DFT results

r2SCAN+rVV10 gives Sc5Te4Se4 [No. 12] a formation enthalpy of -1.57 eV/atom. r²SCAN predicts that the (1 1 0) facet of SrCaYBiO6 [No. 2] has a specific surface energy of 1.18 J m-2. r²SCAN predicts that the (1 0 0) facet of MnRh3IrGa3 [No. 227] has an E_vac − E_F of 4.22 eV. r²SCAN gives the (103) surface of CaNb2Ir2 [I4/mmm] a specific surface energy of 1.82 J m-2.